DFT results

Task: estimate the GGA-PBEsol result for Ta2NbC3 in Immm, orthorhombic.
Answer: electronic density of states near the Fermi level (within about 0.2 eV) 0.313 states/eV per atom